| formula | symmetry | functional | Bader volume averaged over In sites [Å3] | Bader volume averaged over Ga sites [Å3] | Bader volume averaged over Sn sites [Å3] |
|---|---|---|---|---|---|
| In$_6$Ga$_3$Sn | R32, #155 | DFT-r2SCAN | 25.9 | 21.6 | 28.9 |